{"formula": "Ti2TaNbSi8", "sg": "C222", "xc": "PBE", "remark": "doubtful: it includes the strain energy of another functional's geometry", "E_mix (ref. TiNbSi4 and TiTaSi4, both F222) [meV atom⁻¹]": -0.050}